Within HSE06 on r2SCAN geometries, an O atom (bonded to 3 Ga; 2.70 Å from the defect) at interstitial H (charge -1; as a hydroxyl; nearest metals Ga at 2.5 Å, Zn at 2.5 Å, Ga at 2.5 Å, Ga at 2.5 Å and Ga at 2.7 Å) in amorphous 1:4:1 indium-gallium-zinc oxide (remark: such values missed their lab check; a learned potential made the glass; metals trap two of the electrons, and in HSE06 such forms are almost never as stable as charge +1; includes a lasting rearrangement of the glass) is found to have a quadrupole coupling C_Q of ¹⁷O of 5.66 MHz. An O atom (neighbours Zn at 2.09 Å (which has 4 O), In at 2.19 Å (5 O), In at 2.25 Å (5 O), In at 2.31 Å (4 O); 2.42 Å from the defect) at an O vacancy holding one H (charge -1; as H on metal; the missing O was bonded to 2 In and 2 Zn; nearest metals Zn at 1.8 Å, Zn at 1.9 Å, In at 2.1 Å, In at 2.6 Å and Zn at 3.7 Å) in amorphous 3:1:1 indium-gallium-zinc oxide was studied in LAK on r2SCAN geometries (remark: such values missed their lab check; a learned potential made the glass; it may ionize in a larger cell; metals trap two of the electrons, and in HSE06 such forms are almost never as stable as charge +1), where its quadrupole coupling C_Q of ¹⁷O equals -1.19 MHz and its field-gradient asymmetry η equals 0.67. An O atom (bonded to 3 In; 2.88 Å from the defect) at interstitial H (charge +1; as a hydroxyl; nearest metals Zn at 2.4 Å, In at 2.7 Å, In at 2.8 Å, In at 3.0 Å and In at 3.5 Å) in amorphous In-Zn mixed oxide with a molar In-to-Zn ratio of 5:1 was studied in LAK on r2SCAN geometries (remark: such values missed their lab check; a learned potential made the glass; the sign means little, as η is near 1), where its quadrupole coupling C_Q of ¹⁷O equals -5.00 MHz. Within LAK on r2SCAN geometries, an O atom (bonded to 1 Ga and 2 Zn; 2.60 Å from the defect) at an O vacancy holding one H (charge -1; as H on metal; the missing O was bonded to 1 Ga and 3 Zn; nearest metals Zn at 1.8 Å, Zn at 1.9 Å, Ga at 2.3 Å, Zn at 2.4 Å and Zn at 3.3 Å) in amorphous Ga-Zn mixed oxide with a molar Ga-to-Zn ratio of 1:2 (remark: such values missed their lab check; a learned potential made the glass; metals trap two of the electrons, and in HSE06 such forms are almost never as stable as charge +1; includes a lasting rearrangement of the glass) is found to have a quadrupole coupling C_Q of ¹⁷O of 4.70 MHz. An O atom (bonded to 1 In and 2 Ga; 3.43 Å from the defect) at an O vacancy holding one H (charge +1; as H on metal; the missing O was bonded to 1 In and 2 Ga; nearest metals In at 1.6 Å, Ga at 1.9 Å, Ga at 3.2 Å, In at 3.2 Å and Ga at 3.3 Å) in amorphous In-Ga mixed oxide with a molar In-to-Ga ratio of 2:1 was studied in r²SCAN (remark: such values missed their lab check; a learned potential made the glass; includes a lasting rearrangement of the glass), where its quadrupole coupling C_Q of ¹⁷O equals 4.99 MHz and its field-gradient asymmetry η equals 0.74. An O atom (bonded to 2 In and 2 Zn; 3.05 Å from the defect) at an O vacancy with one H 2.8 Å away (charge -1; as H on metal; the missing O was bonded to 2 Ga and 2 Zn; the metals nearest to the vacant site are Ga at 1.5 Å, Ga at 1.6 Å, Zn at 2.5 Å, Zn at 2.8 Å and Ga at 3.6 Å) in reduced-density amorphous InGaZnO4 (ρ = 5.24 g cm⁻³) was studied in LAK on r2SCAN geometries (remark: such values missed their lab check; a learned potential made the glass; metals trap two of the electrons, and in HSE06 such forms are almost never as stable as charge +1), where its quadrupole coupling C_Q of ¹⁷O equals 5.72 MHz. An O atom (bonded to 2 In and 2 Ga; to 2 In and 1 Ga without the defect; 2.83 Å from the defect) at an O vacancy with one H 2.4 Å away (charge -1; as H on metal; the missing O was bonded to 1 In and 2 Ga; the metals nearest to the vacant site are Ga at 1.3 Å, In at 1.9 Å, Ga at 2.2 Å, Ga at 3.6 Å and In at 3.6 Å) in amorphous In-Ga mixed oxide with a molar In-to-Ga ratio of 1:1 was studied in HSE06 on r2SCAN geometries (remark: such values missed their lab check; a learned potential made the glass; metals trap two of the electrons, and in HSE06 such forms are almost never as stable as charge +1), where its quadrupole coupling C_Q of ¹⁷O equals 4.50 MHz. Within r²SCAN, an O atom (bonded to 3 In and 1 Zn; 3.76 Å from the defect) at interstitial H (charge -1; as a hydroxyl; nearest metals In at 2.4 Å, Zn at 2.4 Å, In at 2.5 Å, Ga at 2.6 Å and In at 3.1 Å) in amorphous 3:2:1 indium-gallium-zinc oxide (remark: such values missed their lab check; a learned potential made the glass; metals trap two of the electrons, and in HSE06 such forms are almost never as stable as charge +1) is found to have a quadrupole coupling C_Q of ¹⁷O of -3.47 MHz and a field-gradient asymmetry η of 0.74. Within LAK on r2SCAN geometries, an O atom (bonded to 3 In at 2.04 to 2.09 Å) in amorphous In-Ga mixed oxide with a molar In-to-Ga ratio of 3:1 (quenched structure 6, no defects) (remark: such values missed their lab check; a learned potential made the glass) is found to have a quadrupole coupling C_Q of ¹⁷O of 3.93 MHz. An O atom (bonded to 2 In and 1 Zn at 1.96 to 2.15 Å) in amorphous 2:3:1 indium-gallium-zinc oxide (quenched structure 3, no defects) was studied in r2SCAN with semicore states (remark: such values missed their lab check; a learned potential made the glass; the sign means little, as η is near 1), where its quadrupole coupling C_Q of ¹⁷O equals 2.85 MHz. An O atom (neighbours Ga at 1.81 Å (which has 4 O), Ga at 1.82 Å (4 O), Zn at 2.07 Å (4 O); 3.41 Å from the defect) at an O vacancy (charge 0; the missing O was bonded to 2 Ga and 1 Zn; nearest metals Ga at 1.2 Å, Ga at 1.6 Å, Zn at 2.5 Å, Ga at 3.1 Å and Ga at 3.3 Å) in amorphous Ga-Zn mixed oxide with a molar Ga-to-Zn ratio of 5:1 was studied in HSE06 on r2SCAN geometries (remark: such values missed their lab check; a learned potential made the glass), where its quadrupole coupling C_Q of ¹⁷O equals -5.74 MHz and its field-gradient asymmetry η equals 0.68. An O atom (neighbours Zn at 1.96 Å (which has 5 O), In at 2.11 Å (6 O), In at 2.13 Å (3 O); 3.06 Å from the defect) at an O vacancy with one H 3.6 Å away (charge -1; as H on metal; the missing O was bonded to 3 In and 1 Zn; the metals nearest to the vacant site are In at 1.7 Å, In at 2.0 Å, In at 2.3 Å, In at 3.5 Å and In at 3.9 Å) in amorphous In-Ga-Zn oxide (In:Ga:Zn = 10:1:1) was studied in LAK on r2SCAN geometries (remark: such values missed their lab check; a learned potential made the glass; it may ionize in a larger cell; metals trap two of the electrons, and in HSE06 such forms are almost never as stable as charge +1), where its quadrupole coupling C_Q of ¹⁷O equals 4.25 MHz and its field-gradient asymmetry η equals 0.86.